First-principles data

Task: estimate the r2SCAN with spin–orbit coupling result for electrons in CaGa2O4 [Ama2].
Answer: S (900 K, doping 1e+18 cm⁻³) -514 μV/K, S (900 K, doping 1e+19 cm⁻³) -318 μV/K and S (900 K, doping 1e+20 cm⁻³) -140 μV/K

Task: estimate the r2SCAN with spin–orbit coupling result for holes in sillenite Bi12SiO20.
Answer: S (900 K, doping 1e+18 cm⁻³) 769 μV/K, S (900 K, doping 1e+19 cm⁻³) 570 μV/K, S (900 K, doping 1e+20 cm⁻³) 373 μV/K and S (900 K, doping 1e+21 cm⁻³) 179 μV/K

Q: What does r2SCAN with spin–orbit coupling give for holes in Ag2CdSiTeSe3 [Cm, monoclinic] (remark: The undoped crystal's own electrons and holes change the coefficient by 10 μV/K or more up to 10¹⁸ per cm³ at 600 K and up to 10¹⁹ at 900 K, and the second set's often at heavier doping and lower temperature too. Those values, of which some even have their sign reversed, hang on the gap, and on giving electrons and holes the same relaxation time. r2SCAN usually makes a gap too narrow. HSE06 gives these bands a gap of 1.20 eV)?
A: The S (900 K, doping 1e+18 cm⁻³) is -3 μV/K, the S (900 K, doping 1e+19 cm⁻³) is 490 μV/K, the S (900 K, doping 1e+20 cm⁻³) is 321 μV/K and the S (900 K, doping 1e+21 cm⁻³) is 129 μV/K.

Q: What does HSE06 with spin–orbit coupling give for holes in CdZn2Te3 [Cc, monoclinic]?
A: The S (900 K, doping 1e+18 cm⁻³) is 608 μV/K, the S (900 K, doping 1e+19 cm⁻³) is 411 μV/K, the S (900 K, doping 1e+20 cm⁻³) is 221 μV/K and the S (900 K, doping 1e+21 cm⁻³) is 78 μV/K.

Task: estimate the HSE06 with spin–orbit coupling result for holes in CaIn2 [P63/mmc, hexagonal].
Answer: S (900 K, doping 1e+18 cm⁻³) -33 μV/K, S (900 K, doping 1e+19 cm⁻³) -33 μV/K, S (900 K, doping 1e+20 cm⁻³) -30 μV/K and S (900 K, doping 1e+21 cm⁻³) 18 μV/K

Q: What does r2SCAN with spin–orbit coupling give for holes in C16H12Ag2N8 [P-1, triclinic]?
A: The S (900 K, doping 1e+18 cm⁻³) is 722 μV/K, the S (900 K, doping 1e+19 cm⁻³) is 523 μV/K, the S (900 K, doping 1e+20 cm⁻³) is 325 μV/K and the S (900 K, doping 1e+21 cm⁻³) is 125 μV/K.

Q: What does HSE06 with spin–orbit coupling give for holes in PbC12N4H10Cl2 [P-1, triclinic]?
A: The S (900 K, doping 1e+18 cm⁻³) is 746 μV/K, the S (900 K, doping 1e+19 cm⁻³) is 547 μV/K, the S (900 K, doping 1e+20 cm⁻³) is 348 μV/K and the S (900 K, doping 1e+21 cm⁻³) is 140 μV/K.

Q: What does HSE06 with spin–orbit coupling give for electrons in AgCuTiTe3 [C2/m, monoclinic]?
A: The S (900 K, doping 1e+18 cm⁻³) is 50 μV/K, the S (900 K, doping 1e+19 cm⁻³) is -62 μV/K, the S (900 K, doping 1e+20 cm⁻³) is -248 μV/K and the S (900 K, doping 1e+21 cm⁻³) is -81 μV/K.

Task: estimate the r2SCAN with spin–orbit coupling result for electrons in CdZrF6 [Fm-3m, cubic].
Answer: S (900 K, doping 1e+18 cm⁻³) -598 μV/K, S (900 K, doping 1e+19 cm⁻³) -400 μV/K, S (900 K, doping 1e+20 cm⁻³) -212 μV/K and S (900 K, doping 1e+21 cm⁻³) -79 μV/K

Q: What does r2SCAN with spin–orbit coupling give for holes in Ca2ZnSbN [P4/mmm, tetragonal] (remark: The undoped crystal's own electrons and holes change the coefficient by 10 μV/K or more up to 10²¹ per cm³ at 300 K, up to 10²¹ at 600 K and up to 10²¹ at 900 K, and the second set's often at heavier doping and lower temperature too. Those values hang on the overlap, and on giving electrons and holes the same relaxation time. r2SCAN can close a real gap. HSE06 gives these bands no gap)?
A: The S (900 K, doping 1e+18 cm⁻³) is 23 μV/K, the S (900 K, doping 1e+19 cm⁻³) is 24 μV/K, the S (900 K, doping 1e+20 cm⁻³) is 27 μV/K and the S (900 K, doping 1e+21 cm⁻³) is 32 μV/K.

Q: What does r2SCAN with spin–orbit coupling give for holes in Bi2Ti2O7 [C2/m, monoclinic]?
A: The S (900 K, doping 1e+18 cm⁻³) is 755 μV/K, the S (900 K, doping 1e+19 cm⁻³) is 557 μV/K, the S (900 K, doping 1e+20 cm⁻³) is 359 μV/K and the S (900 K, doping 1e+21 cm⁻³) is 166 μV/K.

Task: estimate the HSE06 with spin–orbit coupling result for electrons in RbAuI3 [C2/m, monoclinic].
Answer: S (900 K, doping 1e+18 cm⁻³) -350 μV/K, S (900 K, doping 1e+19 cm⁻³) -366 μV/K, S (900 K, doping 1e+20 cm⁻³) -179 μV/K and S (900 K, doping 1e+21 cm⁻³) -51 μV/K

Q: What does r2SCAN with spin–orbit coupling give for electrons in La2Ag2O2TeSe [P4mm]?
A: The S (900 K, doping 1e+18 cm⁻³) is -505 μV/K, the S (900 K, doping 1e+19 cm⁻³) is -311 μV/K, the S (900 K, doping 1e+20 cm⁻³) is -145 μV/K and the S (900 K, doping 1e+21 cm⁻³) is -82 μV/K.

Task: estimate the HSE06 with spin–orbit coupling result for electrons in Na2PdP2O7 [C2/c, monoclinic] (remark: The electrons are so heavy that they may hop rather than move in bands, which the calculation assumes).
Answer: S (900 K, doping 1e+18 cm⁻³) -774 μV/K, S (900 K, doping 1e+19 cm⁻³) -576 μV/K, S (900 K, doping 1e+20 cm⁻³) -377 μV/K and S (900 K, doping 1e+21 cm⁻³) -172 μV/K

Q: What does r2SCAN with spin–orbit coupling give for holes in BiMg2GaO6 [R3, rhombohedral]?
A: The S (900 K, doping 1e+18 cm⁻³) is 889 μV/K, the S (900 K, doping 1e+19 cm⁻³) is 691 μV/K, the S (900 K, doping 1e+20 cm⁻³) is 493 μV/K and the S (900 K, doping 1e+21 cm⁻³) is 296 μV/K.

Q: What does r2SCAN with spin–orbit coupling give for holes in LiMgPO4 [Pnma]?
A: The S (900 K, doping 1e+18 cm⁻³) is 812 μV/K, the S (900 K, doping 1e+19 cm⁻³) is 613 μV/K, the S (900 K, doping 1e+20 cm⁻³) is 416 μV/K and the S (900 K, doping 1e+21 cm⁻³) is 223 μV/K.

Task: estimate the HSE06 with spin–orbit coupling result for electrons in 3R-WSe2 [R3m].
Answer: S (900 K, doping 1e+18 cm⁻³) -684 μV/K, S (900 K, doping 1e+19 cm⁻³) -488 μV/K, S (900 K, doping 1e+20 cm⁻³) -298 μV/K and S (900 K, doping 1e+21 cm⁻³) -152 μV/K

Q: What does HSE06 with spin–orbit coupling give for electrons in Cu2In2SiS6 [Cc, monoclinic]?
A: The S (900 K, doping 1e+18 cm⁻³) is -463 μV/K, the S (900 K, doping 1e+19 cm⁻³) is -270 μV/K and the S (900 K, doping 1e+20 cm⁻³) is -108 μV/K.

Q: What does HSE06 with spin–orbit coupling give for holes in Cd7ZnTe8 [F-43m, cubic]?
A: The S (900 K, doping 1e+18 cm⁻³) is 618 μV/K, the S (900 K, doping 1e+19 cm⁻³) is 420 μV/K, the S (900 K, doping 1e+20 cm⁻³) is 229 μV/K and the S (900 K, doping 1e+21 cm⁻³) is 80 μV/K.

Task: estimate the r2SCAN with spin–orbit coupling result for holes in MgZn3S4 [I-42m, tetragonal].
Answer: S (900 K, doping 1e+18 cm⁻³) 763 μV/K, S (900 K, doping 1e+19 cm⁻³) 565 μV/K, S (900 K, doping 1e+20 cm⁻³) 368 μV/K and S (900 K, doping 1e+21 cm⁻³) 181 μV/K

Q: What does HSE06 with spin–orbit coupling give for electrons in PbSe [Cmcm, orthorhombic]?
A: The S (900 K, doping 1e+18 cm⁻³) is -473 μV/K, the S (900 K, doping 1e+19 cm⁻³) is -448 μV/K, the S (900 K, doping 1e+20 cm⁻³) is -264 μV/K and the S (900 K, doping 1e+21 cm⁻³) is -109 μV/K.

Task: estimate the r2SCAN with spin–orbit coupling result for electrons in TeOF2 [P21].
Answer: S (900 K, doping 1e+18 cm⁻³) -743 μV/K, S (900 K, doping 1e+19 cm⁻³) -545 μV/K, S (900 K, doping 1e+20 cm⁻³) -348 μV/K and S (900 K, doping 1e+21 cm⁻³) -161 μV/K

Q: What does HSE06 with spin–orbit coupling give for electrons in Ba2MgSbAs [Cmc21]?
A: The S (900 K, doping 1e+18 cm⁻³) is -550 μV/K, the S (900 K, doping 1e+19 cm⁻³) is -355 μV/K, the S (900 K, doping 1e+20 cm⁻³) is -180 μV/K and the S (900 K, doping 1e+21 cm⁻³) is -81 μV/K.

Q: What does r2SCAN with spin–orbit coupling give for holes in SmAuSn [P63mc, hexagonal] (remark: The undoped crystal's own electrons and holes change the coefficient by 10 μV/K or more up to 10²⁰ per cm³ at 300 K, up to 10²⁰ at 600 K and up to 10²⁰ at 900 K, and the second set's often at heavier doping and lower temperature too. Those values, of which some even have their sign reversed, hang on the overlap, and on giving electrons and holes the same relaxation time. r2SCAN can close a real gap. In the DFT code and without spin-orbit coupling, HSE06 gives these bands no gap)?
A: The S (900 K, doping 1e+18 cm⁻³) is -17 μV/K, the S (900 K, doping 1e+19 cm⁻³) is -16 μV/K, the S (900 K, doping 1e+20 cm⁻³) is -8 μV/K and the S (900 K, doping 1e+21 cm⁻³) is 26 μV/K.